Computed values

orthorhombic ordered AlP0.5As0.25Sb0.25 (Pmm2), -3% biaxial strain in (010), no Poisson relaxation / PET-OMat-S (machine-learned potential) / lowest optical phonon at the zone centre (negative if imaginary) 64.49 cm⁻¹